A C atom (in C4H12NSi; bonded to 3 H and C; one of 2 alike) of the adsorbed product of the step N-H* + SiH2(NEt2)2 → N-SiH2(NEt2)* + HNEt2 on (111) face of TiN with NH filling all positions of the missing next nitrogen layer (coverage 1.08 per nm²) was studied in r2SCAN+rVV10 (remark: an idealized termination; the product may have lower forms), where its d_C-H equals 1.09 Å, its bonded C–C distance equals 1.53 Å and its height above the topmost non-hydrogen atom of the adsorbate-free surface equals 4.7 Å.
Within r2SCAN+rVV10, a C atom (bonded to 3 H and C) of intact adsorbed EtSH on F-terminated monoclinic HfO2(001) (7.6 bridging F/nm²) (coverage 0.95 per nm²) (remark: one of several forms of this termination; the surface is metastable, as it has a lower form) is found to have a d_C-H of 1.09 Å, a bonded C–C distance of 1.52 Å and a height above the topmost non-hydrogen atom of the adsorbate-free surface of 2.9 Å.
Within r2SCAN+rVV10, a C atom (bonded to 3 H and Si; C-Si 1.87 Å) of intact adsorbed SiMe3(NMe2) on clean Si(111) 2×2, adatom/rest-atom reconstructed (coverage 0.65 per nm²) (remark: the real surface's full reconstruction is left out) is found to have a d_C-H of 1.09 Å and a height above the topmost non-hydrogen atom of the adsorbate-free surface of 4.7 Å.
A C atom (bonded to 2 H, N and C; one of 4 alike) of intact adsorbed SiH2(NEt2)2 on hydroxylated monoclinic ZrO2(-111), with 4.5 bridging OH per nm² (coverage 0.75 per nm²) was studied in r2SCAN+rVV10 (remark: a bond of the surface opens), where its d_C-H equals 1.09 Å, its d_C-N equals 1.48 Å, its bonded C–C distance equals 1.52 Å and its height above the topmost non-hydrogen atom of the adsorbate-free surface equals 1.5 Å.
A C atom (in C4H12NSi; bonded to 2 H, N and C; one of 2 alike) of the adsorbed product of the step SiH2(NEt2)2 → SiH2(NEt2)* + NEt2* on pristine wurtzite ZnO(10-10) (coverage 0.75 per nm²) was studied in r2SCAN+rVV10 (remark: the product may have lower forms), where its d_C-H equals 1.10 Å, its d_C-N equals 1.50 Å, its bonded C–C distance equals 1.52 Å and its height above the topmost non-hydrogen atom of the adsorbate-free surface equals 2.3 Å.
Within r2SCAN+rVV10, a C atom (in C8H20N2OTa; bonded to 3 H and C; C-C 1.52 Å) of the adsorbed product of the step O-Ta(NtBu)(NEt2)2* + H2O → O-Ta(NtBu)(NEt2)(OH)* + HNEt2 (earlier: Ta(NtBu)(NEt2)3 binds at O-H and loses NEt2 as HNEt2) on a-Ta2O5 (4.7 OH/nm²) (coverage 0.79 per nm²) (remark: one small patch, and a learned potential made the glass; the surface is metastable, as it has a lower form; the product may have lower forms) is found to have a d_C-H of 1.09 Å and a height above the topmost non-hydrogen atom of the adsorbate-free surface of 0.2 Å.
Within r2SCAN+rVV10, a C atom (in C2H4O; bonded to 3 H and C) of reacted MeCHO (turned into C3H7O (with CH3 from the slab, on Si)) on amorphous SiO2 with 2.1 OSiMe3 and 2.1 OH per nm² (coverage 0.69 per nm²) (remark: one small patch, and a learned potential made the glass; the surface is metastable, as it has a lower form; other products may be lower) is found to have a d_C-H of 1.09 Å, a bonded C–C distance of 1.52 Å and a height above the topmost non-hydrogen atom of the adsorbate-free surface of 1.9 Å.
A C atom (bonded to H and 2 C; one of 2 alike) of intact adsorbed thiophene on clean (101)-oriented anatase-type TiO2 surface (coverage 0.86 per nm²) was studied in r2SCAN+rVV10, where its d_C-H equals 1.08 Å, its minimum bond distance r_min(C–C) equals 1.36 Å, its longest C-C bond distance equals 1.43 Å and its height above the topmost non-hydrogen atom of the adsorbate-free surface equals 2.7 Å.
A C atom (bonded to H, O and 2 C; one of 4 alike) of intact adsorbed Ti(OiPr)4 on bare Ir(111) (coverage 0.63 per nm²) was studied in r2SCAN+rVV10, where its d_C-H equals 1.12 Å, its d_C-O equals 1.44 Å, its bonded C–C distance equals 1.51 Å and its height above the topmost non-hydrogen atom of the adsorbate-free surface equals 2.9 Å.
A C atom (in C10H24N3W; bonded to 3 H and C; one of 6 alike) of the adsorbed product of the step O-H* + W(NtBu)2(NMe2)2 → O-W(NtBu)2(NMe2)* + HNMe2 on (0001)-oriented α-Al2O3 with its surface hydroxylated to 15.3 bridging OH per nm² (coverage 0.73 per nm²) was studied in r2SCAN+rVV10 (remark: the product may have lower forms), where its d_C-H equals 1.09 Å, its bonded C–C distance equals 1.54 Å and its height above the topmost non-hydrogen atom of the adsorbate-free surface equals 3.2 Å.
Within r2SCAN+rVV10, a C atom (in CH3; bonded to 3 H, and to Pt of the surface) of the adsorbed product of the step GaMe3 → GaMe2* + Me* on clean Pt(111) (coverage 0.94 per nm²) (remark: the program warned about the relaxation's electronic state; the product may have lower forms) is found to have a d_C-H of 1.09 Å, a d(C–Pt_surf) of 2.05 Å and a height above the topmost non-hydrogen atom of the adsorbate-free surface of 2.3 Å.
Within r2SCAN+rVV10, a C atom (bonded to H, 2 C and Ru, and to W of the surface) of intact adsorbed (2,4-dimethylpentadienyl)(ethylcyclopentadienyl)ruthenium on clean W(110) (coverage 0.88 per nm²) (remark: partly dissociated, with a bond stretched by over 18%) is found to have a d_C-H of 1.14 Å, a minimum bond distance r_min(C–C) of 1.44 Å, a longest C-C bond distance of 1.45 Å, a d_C-Ru of 2.19 Å, a d(C–W_surf) of 2.41 Å and a height above the topmost non-hydrogen atom of the adsorbate-free surface of 2.5 Å.